Compound; Space group; System; Theory; Distance between titanium and its closest atom in the bulk, charge 0 [angstrom]; Lowdin charge of Ti, bulk defect in charge state 0 [e]; ΔV_rel (bulk, q = 0) [Å³]
silicon carbide; P6₃mc, #186; Ti on Si's site at the Si core of the basal 30° Shockley partial, 4H polytype, Burgers vector 1/3⟨1-100⟩, line along ⟨11-20⟩, glide plane (0001), core structure: glide set, with its core atoms paired along the line, one defect per 12.3 Å of line; r2SCAN meta-GGA; 2; 1.18; 5.3